Calculated properties

Pd2Si (palladium silicide) (P-62m, no. 189), Fe2P prototype, [2-1-10] tensile loading, all other stresses zero by r2SCAN => d(Pd–Si) of the most stretched bond at tensile strain ε = 0% 2.548 Å, d(Pd–Si) of the most stretched bond at tensile strain ε = 1% 2.577 Å, d(Pd–Si) of the most stretched bond at tensile strain ε = 2.5% 2.625 Å, d(Pd–Si) of the most stretched bond at tensile strain ε = 5% 2.707 Å, d(Pd–Si) of the most stretched bond at tensile strain ε = 7.5% 2.787 Å, d(Pd–Si) of the most stretched bond at tensile strain ε = 10% 2.869 Å